First-principles data

Formula & Theory & Remark & Result \\
\hline
reaction RuO(EtCp)* → Ru(EtCp)* + O* on Ru(10-11) & harmonic transition-state theory on rev-vdW-DF2 & this method missed its lab check on barriers & log10 of the forward rate constant in s⁻¹ (200 °C) 11.1; log10 of the forward rate constant in s⁻¹ (300 °C) 11.4; log10 of the forward rate constant in s⁻¹ (400 °C) 11.6; log10 of the backward rate constant in s⁻¹ (300 °C, per site at unit coverages) 6.5 \\
MoO$_2$Br$_2$(a) + BH$_2$(a) → MoO$_2$Br(a) + BH$_2$Br(a) on a Mo(110) surface & harmonic transition-state theory on rev-vdW-DF2 & this method missed its lab check on barriers & log10 of the forward rate constant in s⁻¹ (200 °C, per site at unit coverages) 1.4; log10 of the forward rate constant in s⁻¹ (300 °C, per site at unit coverages) 3.4; log10 of the forward rate constant in s⁻¹ (400 °C, per site at unit coverages) 4.8; log10 of the backward rate constant in s⁻¹ (300 °C, per site at unit coverages) 11.2 \\